Computed values

Q: What does LDA give for PbLiH3 (Pm-3m, cubic)?
A: The formation energy is 0.06 eV/atom.

Q: What does PBEsol give for PdRuSi (Amm2)?
A: The formation energy is -0.47 eV/atom.

Q: What does SCAN give for monoclinic zirconia (P2_1/c, monoclinic) (remark: doubtful: it includes the strain energy of another functional's geometry)?
A: The formation energy is -3.85 eV/atom.
As measured, ZrO2 (P21/c) has a formation enthalpy of -258.2 kcal/mol, or -3.732 eV/atom (baddeleyite).

Q: What does PBEsol give for GeSc3SbSe7 (P3m1) (remark: doubtful: it includes the strain energy of another functional's geometry)?
A: The formation energy is -1.12 eV/atom.